Calculations on an O atom (bonded to 3 Ga; 2.78 Å from the defect) at an O vacancy holding two H (charge 0; as two H on metals; the missing O was bonded to 3 Ga; nearest metals Ga at 1.8 Å, Ga at 1.9 Å, Ga at 2.0 Å, Ga at 2.8 Å and Ga at 3.2 Å) in amorphous Ga₂O₃ (a-Ga₂O₃) with r²SCAN (remark: such values missed their lab check; a learned potential made the glass) yield a ¹⁷O NMR quadrupolar coupling parameter C_Q of 5.36 MHz and a quadrupolar asymmetry of 0.41. Calculations on the aqueous conversion of [Sc(C6H5O7)(H2O)4] (capped octahedral, singlet, ligand bound by 1 alcohol O and 2 carboxyl O, protonated at carboxyl O) to [Sc(C6H5O7)(H2O)4] (capped trigonal prismatic, singlet, ligand bound by 1 alcohol O and 2 carboxyl O, protonated at carboxyl O) (ligand, in any protonation state: citrate) with ωB97M-V/SMD//B3LYP-D4 with 12 explicit outer waters and a learned potential's vibrations (remark: not checked against measurements; unsure by about 10 kJ/mol) yield a standard-state Gibbs free energy change (25 °C) of 37.0 kJ/mol.